scheelite-type CaMoO4
functional: DFT-PBEsol
electron band mass: 2.67 m_e